DFT results

PET-OMAD-S (machine-learned potential) predicts that tetragonal CaMg$_2$NP [P4/mmm] has a G$_{VRH}$ of 65.53 GPa, a Young's modulus (Voigt–Reuss–Hill average) of 155.2 GPa, a single-crystal elastic constant C11 of 170.9 GPa, a single-crystal elastic constant C12 of 62.00 GPa, a single-crystal elastic constant C13 of 25.49 GPa and a single-crystal elastic constant C33 of 171.6 GPa.

MACE-MPA-0 (machine-learned potential) predicts that tetragonal BaAl$_2$Se$_4$ [I4/m] has a G$_{VRH}$ of 7.89 GPa, a Young's modulus (Voigt–Reuss–Hill average) of 21.17 GPa, a single-crystal elastic constant C11 of 36.26 GPa, a single-crystal elastic constant C12 of 15.46 GPa, a single-crystal elastic constant C13 of 8.32 GPa and a single-crystal elastic constant C33 of 65.91 GPa.

rVV10 gives TiSn2S6 [P-31m] a G$_{VRH}$ of 18.62 GPa, a Young's modulus (Voigt–Reuss–Hill average) of 47.82 GPa, a single-crystal elastic constant C11 of 107.1 GPa, a single-crystal elastic constant C12 of 36.26 GPa, a single-crystal elastic constant C13 of 19.03 GPa and a single-crystal elastic constant C33 of 32.75 GPa.

MACE-MPA-0 (machine-learned potential) gives cubic RuPdGa$_2$ [Fm$\bar{3}$m] a G$_{VRH}$ of 50.49 GPa, a Young's modulus (Voigt–Reuss–Hill average) of 138.4 GPa, a single-crystal elastic constant C11 of 227.2 GPa, a single-crystal elastic constant C12 of 153.3 GPa, a single-crystal elastic constant C44 of 62.22 GPa and a Poisson's ratio ν$_H$ in the Hill approximation of 0.370.

EAM (force field) predicts that cubic Co$_4$Ti$_3$Ni [Im$\bar{3}$m] has a G$_{VRH}$ of 30.16 GPa, a Young's modulus (Voigt–Reuss–Hill average) of 84.23 GPa, a single-crystal elastic constant C11 of 136.7 GPa, a single-crystal elastic constant C12 of 134.6 GPa, a single-crystal elastic constant C44 of 95.47 GPa and a Poisson's ratio ν$_H$ in the Hill approximation of 0.396.

PET-OMat-S (machine-learned potential) gives Mg2Cd5STe6 [R3m] a G$_{VRH}$ of 12.95 GPa, a Young's modulus (Voigt–Reuss–Hill average) of 34.69 GPa, a single-crystal elastic constant C11 of 56.02 GPa, a single-crystal elastic constant C12 of 27.21 GPa, a single-crystal elastic constant C13 of 23.39 GPa and a single-crystal elastic constant C33 of 63.97 GPa.

rev-vdW-DF2 predicts that monoclinic HfSnS$_4$ [C2/m] has a G$_{VRH}$ of 22.47 GPa, a Young's modulus (Voigt–Reuss–Hill average) of 56.52 GPa and a Poisson's ratio ν$_H$ in the Hill approximation of 0.258.

PET-OMat-S (machine-learned potential) predicts that trigonal MgZn$_2$As$_2$ [P$\bar{3}$m1] has a G$_{VRH}$ of 25.10 GPa, a Young's modulus (Voigt–Reuss–Hill average) of 65.30 GPa, a single-crystal elastic constant C11 of 104.6 GPa, a single-crystal elastic constant C12 of 39.59 GPa, a single-crystal elastic constant C13 of 27.89 GPa and a single-crystal elastic constant C33 of 94.35 GPa.

DFT-PBEsol predicts that cubic Ti$_7$In [Fm$\bar{3}$m] has a G$_{VRH}$ of 46.98 GPa, a Young's modulus (Voigt–Reuss–Hill average) of 124.3 GPa, a single-crystal elastic constant C11 of 144.7 GPa, a single-crystal elastic constant C12 of 103.3 GPa, a single-crystal elastic constant C44 of 80.52 GPa and a Poisson's ratio ν$_H$ in the Hill approximation of 0.323.

PET-OMAD-S (machine-learned potential) predicts that trigonal ScInAlN$_3$ [P$\bar{3}$m1] has a G$_{VRH}$ of 136.6 GPa, a Young's modulus (Voigt–Reuss–Hill average) of 334.2 GPa, a single-crystal elastic constant C11 of 404.8 GPa, a single-crystal elastic constant C12 of 120.5 GPa, a single-crystal elastic constant C13 of 80.23 GPa and a single-crystal elastic constant C33 of 439.6 GPa.

PET-OMat-S (machine-learned potential) predicts that trigonal YTlPbI$_6$ [P312] has a G$_{VRH}$ of 4.05 GPa, a Young's modulus (Voigt–Reuss–Hill average) of 10.75 GPa, a single-crystal elastic constant C11 of 19.93 GPa, a single-crystal elastic constant C12 of 11.06 GPa, a single-crystal elastic constant C13 of 7.04 GPa and a single-crystal elastic constant C33 of 10.56 GPa.

PET-OMat-S (machine-learned potential) predicts that tetragonal Rb$_2$CdO$_2$ [I4/mmm] has a G$_{VRH}$ of 11.50 GPa, a Young's modulus (Voigt–Reuss–Hill average) of 29.66 GPa, a single-crystal elastic constant C11 of 32.83 GPa, a single-crystal elastic constant C12 of 11.04 GPa, a single-crystal elastic constant C13 of 18.07 GPa and a single-crystal elastic constant C33 of 67.95 GPa.

DFT-PBEsol gives monoclinic BiAlPAs [Cc] a G$_{VRH}$ of 22.54 GPa, a Young's modulus (Voigt–Reuss–Hill average) of 57.97 GPa, a Poisson's ratio ν$_H$ in the Hill approximation of 0.286, a polycrystalline longitudinal sound velocity of 3.574 km/s, a transverse sound velocity v$_t$ of the polycrystalline aggregate of 1.956 km/s and a θ$_D$^el of 224.8 K.

DFT-PBEsol gives monoclinic aluminium tantalate [P2/c] a G$_{VRH}$ of 105.8 GPa, a Young's modulus (Voigt–Reuss–Hill average) of 273.8 GPa, a Poisson's ratio ν$_H$ in the Hill approximation of 0.294, a polycrystalline longitudinal sound velocity of 6.961 km/s and a transverse sound velocity v$_t$ of the polycrystalline aggregate of 3.762 km/s.

PET-OMat-S (machine-learned potential) gives Mg2Cd2S3Se [P3m1] a G$_{VRH}$ of 17.47 GPa, a Young's modulus (Voigt–Reuss–Hill average) of 47.04 GPa, a single-crystal elastic constant C11 of 75.57 GPa, a single-crystal elastic constant C12 of 42.22 GPa, a single-crystal elastic constant C13 of 35.65 GPa and a single-crystal elastic constant C33 of 80.66 GPa.

MACE-MPA-0+D3(BJ) (machine-learned potential) predicts that triclinic ordered CaZn$_{1.5}$Cd$_{0.5}$Se$_2$Te [P1] has a G$_{VRH}$ of 16.27 GPa, a Young's modulus (Voigt–Reuss–Hill average) of 43.25 GPa, a Poisson's ratio ν$_H$ in the Hill approximation of 0.330, a polycrystalline longitudinal sound velocity of 3.554 km/s, a transverse sound velocity v$_t$ of the polycrystalline aggregate of 1.792 km/s and a θ$_D$^el of 201.3 K.

DFT-PBEsol predicts that MgCu2GeTe2Se2 [Fmm2] has a G$_{VRH}$ of 20.85 GPa, a Young's modulus (Voigt–Reuss–Hill average) of 55.69 GPa, a highest zone-center phonon frequency of the computed cell of 264.6 cm⁻¹, a mixing energy relative to MgCu$_2$GeSe$_4$ and MgCu$_2$GeTe$_4$ in the I$\bar{4}$2m structure of 15.80 meV per atom, a Poisson's ratio ν$_H$ in the Hill approximation of 0.335 and a polycrystalline longitudinal sound velocity of 3.981 km/s.

PET-OMat-S (machine-learned potential) gives tetragonal SrMnRhP$_2$ [I$\bar{4}$m2] a G$_{VRH}$ of 40.32 GPa, a Young's modulus (Voigt–Reuss–Hill average) of 102.5 GPa, a single-crystal elastic constant C11 of 159.5 GPa, a single-crystal elastic constant C12 of 67.18 GPa, a single-crystal elastic constant C13 of 49.95 GPa and a single-crystal elastic constant C33 of 75.78 GPa.

PET-MAD-S 1.6 (machine-learned potential) gives hexagonal V$_2$Ru$_3$Ir$_3$ [P$\bar{6}$m2] a G$_{VRH}$ of 128.0 GPa, a Young's modulus (Voigt–Reuss–Hill average) of 328.9 GPa, a single-crystal elastic constant C11 of 429.4 GPa, a single-crystal elastic constant C12 of 162.1 GPa, a single-crystal elastic constant C13 of 153.2 GPa and a single-crystal elastic constant C33 of 501.5 GPa.

MACE-MPA-0 (machine-learned potential) predicts that MgCdCuInSe4 [Cm] has a G$_{VRH}$ of 15.80 GPa, a Young's modulus (Voigt–Reuss–Hill average) of 42.27 GPa, a highest zone-center phonon frequency of the computed cell of 278.8 cm⁻¹, a mixing energy relative to Mg$_2$CuInSe$_4$ and Cd$_2$CuInSe$_4$ in the Cm structure of 2.350 meV per atom, a Poisson's ratio ν$_H$ in the Hill approximation of 0.338 and a polycrystalline longitudinal sound velocity of 3.645 km/s.

MACE-MPA-0 (machine-learned potential) gives cubic LuCu$_4$Au [F$\bar{4}$3m] a G$_{VRH}$ of 46.38 GPa, a Young's modulus (Voigt–Reuss–Hill average) of 122.5 GPa, a single-crystal elastic constant C11 of 167.7 GPa, a single-crystal elastic constant C12 of 87.36 GPa, a single-crystal elastic constant C44 of 51.06 GPa and a Poisson's ratio ν$_H$ in the Hill approximation of 0.321.

PET-MAD-S 1.6 (machine-learned potential) gives hexagonal Ti$_6$TaSiC$_4$ [P$\bar{6}$m2] a G$_{VRH}$ of 80.87 GPa, a Young's modulus (Voigt–Reuss–Hill average) of 210.2 GPa, a single-crystal elastic constant C11 of 304.6 GPa, a single-crystal elastic constant C12 of 130.6 GPa, a single-crystal elastic constant C13 of 95.11 GPa and a single-crystal elastic constant C33 of 324.3 GPa.

PET-OMAD-S (machine-learned potential) gives tetragonal Nb$_4$Ru$_3$Al [P4/mmm] a G$_{VRH}$ of 61.59 GPa, a Young's modulus (Voigt–Reuss–Hill average) of 166.8 GPa, a single-crystal elastic constant C11 of 306.0 GPa, a single-crystal elastic constant C12 of 119.9 GPa, a single-crystal elastic constant C13 of 160.9 GPa and a single-crystal elastic constant C33 of 228.2 GPa.

PET-OMat-S (machine-learned potential) gives LiScTe2 [P3m1] a G$_{VRH}$ of 8.32 GPa, a Young's modulus (Voigt–Reuss–Hill average) of 22.96 GPa, a single-crystal elastic constant C11 of 61.23 GPa, a single-crystal elastic constant C12 of 18.71 GPa, a single-crystal elastic constant C13 of 18.55 GPa and a single-crystal elastic constant C33 of 52.28 GPa.

DFT-PBEsol gives Sr2AuO2I [R-3m] a G$_{VRH}$ of 18.04 GPa, a Young's modulus (Voigt–Reuss–Hill average) of 48.22 GPa, a single-crystal elastic constant C11 of 80.51 GPa, a single-crystal elastic constant C12 of 41.28 GPa and a single-crystal elastic constant C13 of 29.38 GPa.

PET-OMAD-S (machine-learned potential) predicts that hexagonal SrPtCu [P$\bar{6}$m2] has a G$_{VRH}$ of 28.31 GPa, a Young's modulus (Voigt–Reuss–Hill average) of 75.46 GPa, a single-crystal elastic constant C11 of 144.2 GPa, a single-crystal elastic constant C12 of 91.39 GPa, a single-crystal elastic constant C13 of 43.87 GPa and a single-crystal elastic constant C33 of 82.83 GPa.

DFT-r2SCAN predicts that orthorhombic CdPbPAs [I2$_1$2$_1$2$_1$] has a G$_{VRH}$ of 23.37 GPa, a Young's modulus (Voigt–Reuss–Hill average) of 61.02 GPa, a Poisson's ratio ν$_H$ in the Hill approximation of 0.305, a polycrystalline longitudinal sound velocity of 3.669 km/s, a transverse sound velocity v$_t$ of the polycrystalline aggregate of 1.942 km/s and a θ$_D$^el of 211.6 K.

PET-OMat-S (machine-learned potential) predicts that rhombohedral Mg$_2$CoZn$_3$ [R$\bar{3}$m] has a G$_{VRH}$ of 44.91 GPa, a Young's modulus (Voigt–Reuss–Hill average) of 113.2 GPa, a single-crystal elastic constant C11 of 134.8 GPa, a single-crystal elastic constant C12 of 54.02 GPa, a single-crystal elastic constant C13 of 44.06 GPa and a single-crystal elastic constant C33 of 157.5 GPa.

SevenNet-l3i5 (machine-learned potential) predicts that NiTiAl2 [P3m1] has a G$_{VRH}$ of 14.64 GPa, a Young's modulus (Voigt–Reuss–Hill average) of 42.11 GPa, a single-crystal elastic constant C11 of 116.8 GPa, a single-crystal elastic constant C12 of 104.6 GPa, a single-crystal elastic constant C13 of 101.4 GPa and a single-crystal elastic constant C33 of 212.3 GPa.

DFT-PBEsol predicts that rhombohedral Ca$_2$BiSbO$_6$ [R$\bar{3}$] has a G$_{VRH}$ of 59.92 GPa, a Young's modulus (Voigt–Reuss–Hill average) of 155.1 GPa, a single-crystal elastic constant C11 of 235.7 GPa, a single-crystal elastic constant C12 of 108.1 GPa and a single-crystal elastic constant C13 of 74.60 GPa.

DFT-PBEsol gives stannite Ag$_2$ZnSnTe$_4$ a G$_{VRH}$ of 14.75 GPa, a Young's modulus (Voigt–Reuss–Hill average) of 40.05 GPa, a single-crystal elastic constant C11 of 58.03 GPa, a single-crystal elastic constant C12 of 39.90 GPa, a single-crystal elastic constant C13 of 41.01 GPa and a single-crystal elastic constant C33 of 60.48 GPa.

PET-OMat-S (machine-learned potential) gives orthorhombic TaMo$_3$Au$_2$ [Amm2] a G$_{VRH}$ of 30.40 GPa, a Young's modulus (Voigt–Reuss–Hill average) of 86.81 GPa, a highest zone-center phonon frequency of the computed cell of 213.3 cm⁻¹, a Poisson's ratio ν$_H$ in the Hill approximation of 0.428, a polycrystalline longitudinal sound velocity of 4.101 km/s and a transverse sound velocity v$_t$ of the polycrystalline aggregate of 1.458 km/s.